DFT results

- InGaZnO4 quenched into the amorphous state at 3 K ps⁻¹, O atom (bonded to 2 In, 1 Ga and 1 Zn; 3.21 Å from the defect) at an O vacancy (charge +2; the missing O was bonded to 2 In, 1 Ga and 1 Zn; nearest metals Zn at 2.0 Å, In at 2.4 Å, Ga at 2.6 Å, In at 2.8 Å and Zn at 3.2 Å): r²SCAN (remark: not checked against measurements; a learned potential made the glass; without the cell's charged background, about 0.2 eV higher per unit of positive charge; with the core hole its sign may differ) initial-state O 1s core-level shift (CLS) from the mean O binding energy in the defect-free film -0.44 eV, O 1s binding energy shift in the initial-state approximation, relative to the same atom without the defect 0.13 eV